Calculated properties

4H-SiC in P63mc, Nb on C's site, on the 2a site with 4 Si neighbours at a mean 1.89 Å by DD-RSH-CAM (remark: less sure for a partly filled d or f shell) → (3+/2+) CTL above the VBM 0.41 eV, (3+/2+) CTL below the CBM 2.93 eV, (2+/1+) CTL above the VBM 1.43 eV, (2+/1+) CTL below the CBM 1.90 eV
c-BN, molybdenum interstitial defect (Mo_i) by G0W0 from r²SCAN + r²SCAN relaxation energies (remark: a lower state may be missing; not converged with the cell's size; less sure for a partly filled d or f shell; a charge may not be stable; the host's gap may be too narrow; not checked against measurements) → (0/2−) CTL above the VBM 6.01 eV